{"compound": "C18H8O4", "space_group": "P21/c", "method": "revTPSS", "remark": "doubtful: it includes the strain energy of another functional's geometry", "E_f [eV per atom]": -0.14}
{"compound": "ordered Mg0.5Zn0.5O", "space_group": "R-3m", "method": "DFT-LDA", "E_f [eV per atom]": -2.20}
{"compound": "CaK2Br4", "space_group": "I4/mmm", "method": "LAK", "E_f [eV per atom]": -2.20}
{"compound": "SbTeO", "space_group": "I4/mmm", "method": "hybrid DFT (HSE06)", "remark": "doubtful: it includes the strain energy of another functional's geometry", "E_f [eV per atom]": -0.49}
{"compound": "InSc2YN", "space_group": "P4/mmm", "method": "OFR2", "E_f [eV per atom]": -1.20}
{"compound": "RhRbSe2", "space_group": "R-3m", "method": "DFT (r2SCAN)", "E_f [eV per atom]": -0.84}
{"compound": "MgTa4C2As", "space_group": "P-6m2", "method": "RPA@r2SCAN", "E_f [eV per atom]": -0.51}
{"compound": "Cu2Ba4S5O", "space_group": "C2/m", "method": "SevenNet-0 (machine-learned potential)", "E_f [eV per atom]": -1.51}
{"compound": "Mg2SnZn2Se5", "space_group": "I4mm", "method": "hybrid DFT (HSE06)", "remark": "doubtful: it includes the strain energy of another functional's geometry", "E_f [eV per atom]": -0.80}
{"compound": "GaZnMn2", "space_group": "P4/mmm", "method": "DFT-LDA", "remark": "doubtful: it includes the strain energy of another functional's geometry", "E_f [eV per atom]": -0.02}
{"compound": "KCdCO3H", "space_group": "P-6m2", "method": "SevenNet-l3i5+D3(BJ) (machine-learned potential)", "E_f [eV per atom]": -1.22}
{"compound": "CoFeCr10", "space_group": "I4/mmm", "method": "DFT (r2SCAN)", "remark": "doubtful", "E_f [eV per atom]": 0.20}
{"compound": "GaAlHf6P", "space_group": "P-6", "method": "r2SCAN+D3(BJ)", "E_f [eV per atom]": -0.68}
{"compound": "Pt2TaMg", "space_group": "Fm-3m", "method": "RPA@r2SCAN", "remark": "doubtful: it includes the strain energy of another functional's geometry", "E_f [eV per atom]": -0.61}
{"compound": "ordered Mg1.5Cd0.5Ag", "space_group": "P4/mmm", "method": "SevenNet-0 (machine-learned potential)", "remark": "doubtful: it relaxed to a cell whose proportions differ from the given one's by over 8%", "E_f [eV per atom]": -0.19}
{"compound": "AlCu2Eu", "space_group": "R-3m", "method": "SevenNet-l3i5 (machine-learned potential)", "E_f [eV per atom]": -0.26}
{"compound": "La2AgSi", "space_group": "Fm-3m", "method": "RPA@r2SCAN", "E_f [eV per atom]": -0.40}
{"compound": "NiPtCo2", "space_group": "Pmma", "method": "MACE-MPA-0 (machine-learned potential)", "E_f [eV per atom]": -0.07}
{"compound": "SbGaCl6", "space_group": "R-3", "method": "hybrid DFT (HSE06)", "remark": "doubtful: it includes the strain energy of another functional's geometry", "E_f [eV per atom]": -0.90}
{"compound": "HfPtSe2Te2", "space_group": "P-3m1", "method": "r2SCAN+rVV10", "E_f [eV per atom]": -0.69}
{"compound": "SnAg2BaSe3Te", "space_group": "P1", "method": "MS-B86bl", "E_f [eV per atom]": -0.68}
{"compound": "CuPdCo4", "space_group": "Cm", "method": "DFT (PBEsol)", "E_f [eV per atom]": 0.11}
{"compound": "Hf3ZrSe7Te", "space_group": "P3m1", "method": "DFT (r2SCAN)", "remark": "doubtful: it includes the strain energy of another functional's geometry", "E_f [eV per atom]": -1.50}
{"compound": "ZnAg3", "space_group": "Fm-3m", "method": "RPA@r2SCAN", "remark": "doubtful: it includes the strain energy of another functional's geometry", "E_f [eV per atom]": -0.02}
{"compound": "Al4AgLi3O8", "space_group": "R-3m", "method": "DFT (PBEsol)", "E_f [eV per atom]": -2.41}
{"compound": "CuPbO2", "space_group": "Cmmm", "method": "hybrid DFT (HSE06)", "E_f [eV per atom]": -0.53}
{"compound": "W3RuC2N2", "space_group": "P3m1", "method": "RPA@PBEsol", "remark": "doubtful: it includes the strain energy of another functional's geometry", "E_f [eV per atom]": 0.07}
{"compound": "TaPt6Sn", "space_group": "P4/mmm", "method": "vdW-DF", "E_f [eV per atom]": -0.48}
{"compound": "Ga2AuAgS4", "space_group": "P2221", "method": "DFT-LDA", "remark": "doubtful: it includes the strain energy of another functional's geometry", "E_f [eV per atom]": -0.56}
{"compound": "Cd2SSe", "space_group": "R3m", "method": "optPBE-vdW", "E_f [eV per atom]": -0.48}
{"compound": "AlAgSe2", "space_group": "R3m", "method": "vdW-DF-cx", "E_f [eV per atom]": -0.40}
{"compound": "ZrCo6Pt4Si2", "space_group": "P-6m2", "method": "DFT (PBEsol)", "E_f [eV per atom]": -0.29}